Calculated properties

DFT (r2SCAN) run on (010)-oriented monoclinic HfO2 between two (001)-oriented TiN electrodes with O added at an areal density of 7.5 nm⁻², Hf atom (bonded to 6 O at 1.99 to 2.17 Å; 2.0 Å from the defect's centre; 3.1 Å into the monoclinic HfO2(010) from the electrode's outer plane) at an O vacancy (4.1 Å into the monoclinic HfO2(010) from the electrode's outer plane) in a stack (remark: one small model of the interface; includes a wider rearrangement of the stack; atoms move off their sites; the defect has rebonded away from its first site; a lower structure may be missing) finished: ground-state net Bader charge on the hafnium atom = 2.70 e, screening charge (electrons gained) on the core-hole atom in bands within roughly 1 eV of E_F = 0.23